Computed values

the ZnSn7O8 (10-14) surface (space group R3) was studied in r²SCAN+rVV10, where its surface energy σ equals 0.5 J/m².
Ba2SiSb4 (space group C2/m) was studied in r2SCAN, where its enthalpy of formation equals -0.7 eV/atom.